{"compound": "Pt4NiCu5", "space_group": "P4/mmm", "method": "PET-OMat-S (machine-learned potential)", "formation enthalpy [eV atom⁻¹]": -0.1}
{"compound": "rhombohedral Ta3PtS4Te4", "space_group": "No. 160", "method": "PBEsol", "formation enthalpy [eV atom⁻¹]": -0.6}